Calculated properties

formula; space group; case; theory; remark; result; lab value
LaIr4B4; P42/n; (001) surface, 4.0 Å film; DFT-r2SCAN; -; theoretical band gap E_g 0.00 eV; -
In3Al2P4As; Imm2, orthorhombic; (010) facet, 4.1 Å film; DFT-PBEsol; -; CBM depth below vacuum 3.73 eV; -
Cu2ZrS3; C2/m, monoclinic; (001) facet, 12.8 Å film; DFT-PBEsol; -; surface energy per unit area 0.47 J/m²; -
AuTlBr4; C2/m, monoclinic; ultrathin sheet, 3 layers; r²SCAN+rVV10; -; ionization energy 6.91 eV; -
MnFe2Ni; P4mm; (110) surface, 3.4 Å film; DFT-PBEsol; -; magnetization M 2.48 μB/atom; -
TiTa4Mo; P-1; -; DFT-HSE06; -; theoretical band gap E_g 0.00 eV; -
CaMg2PAs; P3m1, trigonal; neutral V_{Ca} center, 45-atom cell; DFT-PBEsol; doubtful: the moment doesn't fit the electron count, so bands are partly filled on this k-mesh; "theoretical largest energy gap near the Fermi level 1.266 eV; theoretical energy of the lowest unoccupied state relative to the highest occupied state 0.000 eV"; -
MgZrTa2O8; P2, monoclinic; neutral Mg_{Ta} center (site 2 of 2), 24-atom cell; DD-r²SCANH; -; "theoretical largest energy gap near the Fermi level 2.969 eV; theoretical energy of the lowest unoccupied state relative to the highest occupied state 2.390 eV; M_tot per cell 3 μ_B; largest local magnetic moment (spin contribution) 0.841 μ_B"; -
TaNbIn; I4mm, tetragonal; -; PET-OMAD-S (machine-learned potential); -; bulk elastic modulus 142 GPa; -
Nb2O5; Pmmn, orthorhombic; -; DSH; -; theoretical band gap E_g 4.82 eV; Nb2O5 (phase not stated): band gap = 3.4 eV (n-type)
UNi4Zn; F-43m; -; DFT-PBEsol; -; N(E) within ~0.4 eV of E_F 1.396 states/eV per atom; -
Y7AuO12; C2/c, monoclinic; far pair; PBE0; -; "theoretical largest energy gap near the Fermi level 2.478 eV; theoretical energy of the lowest unoccupied state relative to the highest occupied state 2.478 eV; M_tot per cell 4 μ_B; largest local magnetic moment (spin contribution) 0.925 μ_B"; -
Ti2CrCN2; I4mm; neutral N interstitial, 30-atom cell; DFT-r2SCAN; not the ground state; maximum atomic displacement in the host lattice 0.640 Å; -
Sr2Au4ZnGe3; P-4m2; neutral Ge interstitial, 30-atom cell, from the pure elements; PET-OMat-S (machine-learned potential); -; energy of formation 1.75 eV; -
PdZn3; Pm-3m, cubic; -; WC; -; "N(E) within ~0.2 eV of E_F 0.289 states/eV per atom; mean magnitude of the group velocity on the Fermi surface 11.70 10⁵ m/s"; -
IrCo2Ga; F-43m, cubic; -; DFT-PBEsol; -; magnetization M 0.85 μB/atom; -
HgGa2S2Se2; P1, triclinic; neutral V_{Hg} center, 35-atom cell, from the pure elements; DFT-HSE06; -; energy of formation 2.42 eV; -
NbPd; P4/mmm, tetragonal; (101) facet, 6.9 Å film; DFT-r2SCAN; -; theoretical band gap E_g 0.00 eV; -
La2Sn2O7; Fd-3m; Nd substituting for La, 1 in 8; HISS; -; "theoretical energy of the lowest unoccupied state relative to the highest occupied state 5.351 eV; M_tot per cell 3 μ_B; largest local magnetic moment (spin contribution) 2.875 μ_B"; -
Mg2Sn2GeO8; C2/m; -; DFT-HSE06; -; E_f -1.93 eV atom⁻¹; -
Ca3Pd2Au; P4/mmm, tetragonal; (110) facet, 7.4 Å film; r²SCAN+SOC; -; workfunction 3.15 eV; -
SrSnTeO6; P312; -; DFT-r2SCAN; -; conduction-band effective mass 0.43 m_e; -
Sc4Ir3; R-3m, rhombohedral; La_{Sc} center (7-fold site), 1 in 16; DFT-HSE06; -; N(E) within ~0.4 eV of E_F 0.422 states/eV per atom; -
Ni4Ag3In3; P-3m1; neutral C interstitial, 30-atom cell; DFT-HSE06; -; N(E) within ~0.4 eV of E_F 0.366 states/eV per atom; -